Cu adsorbed on free-standing monolayer 1T-SnS₂ by rev-vdW-DF2 → stable charge state at midgap Fermi level 1 e
interstitial F in amorphous In-Ga-Zn-O with an In:Ga:Zn atomic ratio of 3:1:1, site of a twofold-coordinated fluoride anion at charge -1, F–In distances of 2.15 and 2.27 Å, Fermi energy at the conduction band edge, with respect to ½F₂ by r2SCAN meta-GGA (remark: a learned potential made the glass; not checked against measurements; one site in one model) → E_form, charge state -1 -3.19 eV
the gas-phase ligand exchange SiF4 + Al(C2H5)3 → SiF3CH2CH3 + Al(C2H5)2F by r2SCAN-D4//ωB97X-D3(BJ) (remark: not checked against measurements) → ΔrH(298 K) -75.5 kJ/mol
bare Si(100), with buckled dimers (p(2×2)), C atom (bonded to 2 H, C and Ga; C-C 1.53 Å, C-Ga 2.00 Å; one of 2 alike) of intact adsorbed GaEt3, coverage 0.85 per nm² by PBEsol ΔSCF on r2SCAN+rVV10 geometries (remark: its lab check passed, but had no case like this; at best metastable, as a reacted form is lower) → C 1s core-level binding energy (CLBE, from the surface's pre-adsorption vacuum level, aligned to one measured peak) 288.17 eV